Computed values

Q: What does HSE06 give for I8 Rb6 Sn1 (space group R$\bar{3}$, rhombohedral)?
A: The calculated least direct gap is 3.89 eV.

Task: estimate the r²SCAN0 result for Hf1 K2 O3 (space group Cmcm, orthorhombic).
Answer: calculated least direct gap 6.18 eV, density 4.80 g/cm³ and energy above competing phases 18 meV/atom

Task: estimate the HSE06 result for P1 Pt1 Si1 (space group P2$_1$/c, monoclinic).
Answer: calculated least direct gap 1.02 eV

Task: estimate the HSE06+D3 result for F8 S1 Si1 (space group R3m, rhombohedral).
Answer: calculated least direct gap 7.19 eV, density 2.29 g/cm³ and energy above competing phases 76 meV/atom